Crystal & Space group & Theory & Remark & E$_{mix}$ (ref. Hf$_{3}$AuN and Zr$_{3}$AuN, both Pm-3m) [meV atom⁻¹] \\
\hline
HfZr₂AuN & P4/mmm, no. 123 & MS2 & doubtful: it includes the strain energy of another functional's geometry & 0.444 \\
HfZr₅Au₂N₂ & No. 139 & MS2 & doubtful: it includes the strain energy of another functional's geometry & -0.960 \\